{"formula": "La3Au2Ag3", "sg": "P-62m", "xc": "r²SCAN", "lattice constant a [Å]": 7.602, "lattice constant c [Å]": 4.085}
{"formula": "Ca4GaP", "sg": "P4/mmm", "case": "neutral P interstitial, 24-atom cell", "xc": "HSE", "density of states within about 0.4 eV of the Fermi level [states/eV per atom]": 0.277}
{"formula": "Ti2PtSi2", "sg": "P4/mbm", "xc": "HSE", "formation energy [eV/atom]": -1.0}
{"formula": "InSeO₃F(001) surface", "sg": "#2", "case": "19.6 Å film", "xc": "sX-LDA", "ionization energy [eV]": 8.2}
{"formula": "RbCrCl₃", "sg": "#15", "case": "Fe incorporated on the Cr sublattice (FeCr) (site 2 of 2), 1 in 8", "xc": "r²SCAN", "remark": "not the ground state", "net spin moment of the cell [μB]": 32, "largest spin moment on one atom [μB]": 3.606}
{"formula": "Ag₃GaAl₂", "sg": "#59", "case": "neutral Ag vacancy (VAg) (site 1 of 2), 24-atom cell, from the pure elements", "xc": "r²SCAN", "formation energy [eV]": 0.6}
{"formula": "Pt₂Sn₃", "sg": "#167", "xc": "r²SCAN", "density of states within about 0.4 eV of the Fermi level [states/eV per atom]": 0.391}
{"formula": "BaFeP(100) surface", "sg": "#129", "case": "5.7 Å film", "xc": "PET-OMat-S (machine-learned potential)", "surface energy [J/m2]": 0.7}
{"formula": "Ca₄NBiSe", "sg": "#63", "case": "neutral Ca vacancy (VCa) (site 3 of 3), 28-atom cell, from the pure elements", "xc": "GGA-PBEsol", "formation energy [eV]": 3.8}
{"formula": "CdGe₂O₅", "sg": "#2", "xc": "HSE", "formation energy [eV/atom]": -1.6}
{"formula": "TaTi₄C₅(001) surface", "sg": "#87", "case": "4.3 Å film", "xc": "HSE", "work function [eV]": 3.5}
{"formula": "Ca₂BiSbO₆", "sg": "#148", "case": "Sn incorporated on the Sb sublattice (SnSb), 1 in 4", "xc": "vdW-DF-cx", "calculated widest gap near the Fermi level [eV]": 2.282, "calculated gap between filled and empty levels [eV]": 0.000}
{"formula": "La3AuGa3Ge2", "sg": "P-62m", "case": "(10-10) surface, 6.3 Å film", "xc": "r²SCAN", "work function [eV]": 2.5}
{"formula": "Nb₃TiC₂Sn₂", "sg": "#156", "xc": "MS1", "density of states within about 0.4 eV of the Fermi level [states/eV per atom]": 0.506}
{"formula": "Ti4Co7Ge6", "sg": "Im-3m", "case": "Ni substituting for Ti, 12.5% Ni", "xc": "GGA-PBEsol", "density of states within about 0.4 eV of the Fermi level [states/eV per atom]": 0.666}
{"formula": "Ag₁₂Ga₃Sn", "sg": "#123", "case": "Li incorporated on the Ga sublattice (LiGa) (site 2 of 2), 1 in 6", "xc": "r2SCAN+SOC", "remark": "doubtful: the k-mesh, or the interpolation on it, may be too coarse", "density of states within about 0.4 eV of the Fermi level [states/eV per atom]": 0.323}
{"formula": "Mn3Al3Si2Ge", "sg": "Fmm2", "xc": "SCAN", "remark": "doubtful: it includes the strain energy of another functional's geometry", "energy of mixing from MnAlSi and MnAlGe in the I4mm structure [meV/atom]": 7.163}
{"formula": "Y5Ru4Ni", "sg": "P4/mmm", "case": "(101) surface, 13.2 Å film", "xc": "r2SCAN+rVV10", "work function [eV]": 3.3}
{"formula": "TaMnFeSn", "sg": "#216", "xc": "PET-OMat-S (machine-learned potential)", "bulk modulus [GPa]": 217}
{"formula": "SrRuO3", "sg": "I4/mcm", "case": "Si substituting for Ru, 1 in 8", "xc": "r²SCAN", "density of states within about 0.4 eV of the Fermi level [states/eV per atom]": 0.235, "spin polarisation near the Fermi level [%]": -78.70, "net spin moment of the cell [μB]": 14, "largest spin moment on one atom [μB]": 1.280}
{"formula": "Ti2NbSb", "sg": "P4/mmm", "case": "(110) surface, 7.3 Å film", "xc": "TM", "remark": "doubtful: it includes the strain energy of another functional's geometry", "surface energy [J/m2]": 1.8}
{"formula": "CuP₃O₈", "sg": "#12", "xc": "SevenNet-0+D3(BJ) (machine-learned potential)", "remark": "doubtful: it relaxed to a cell whose proportions differ from the given one's by over 8%", "volume [Å³/atom]": 12}
{"formula": "Mg₂HgZn₂Se₅", "sg": "#119", "xc": "SOGGA", "hole mass (harmonic mean over directions) [m_e]": 0.294}
{"formula": "Ta₅Ru₆Pt(001) surface", "sg": "#71", "case": "6.3 Å film", "xc": "r²SCAN", "work function [eV]": 4.8}